Calculated properties

DFT-LDA predicts that TiVSi4 (F222, #22) (+1% (100) biaxial strain) has a density of states within about 0.2 eV of the Fermi energy of 0.350 states/eV per atom.
DFT (r2SCAN) gives NbTaCo4 (F-43m, #216) a density of states within about 0.2 eV of the Fermi energy of 1.455 states/eV per atom.
PW91 gives half-Heusler NiZnSb a density of states within about 0.2 eV of the Fermi energy of 0.416 states/eV per atom and an average v_F of 7.662 10⁵ m/s.
DFT (PBEsol) predicts that Co3Pt2Cu3 (P4mm) (+3.6% shear strain between [001] and [110]) has a density of states within about 0.2 eV of the Fermi energy of 0.878 states/eV per atom, a spin polarization ratio near the Fermi energy of -56.59 %, a maximum spin magnetic moment on a single atom of 1.721 Bohr magnetons, a total energy per atom referenced to zero strain of 5.855 meV atom⁻¹ and a shear stress of 4.300 GPa.
GFN1-xTB (tight binding) gives Si4C (C2/m, #12) (under an applied pressure of 3 GPa) a density of states within about 0.2 eV of the Fermi energy of 0.219 states/eV per atom.
TPSS predicts that Zr2InC MAX phase has a density of states within about 0.2 eV of the Fermi energy of 0.284 states/eV per atom.
LAK gives VWCN (R3m, #160) a density of states within about 0.2 eV of the Fermi energy of 0.414 states/eV per atom and an average v_F of 4.731 10⁵ m/s.
DFT (PBE) gives MnVO2S2 (Pm, #6) a density of states within about 0.2 eV of the Fermi energy of 0.486 states/eV per atom, a spin polarization ratio near the Fermi energy of 9.52 % and a maximum spin magnetic moment on a single atom of 2.519 Bohr magnetons.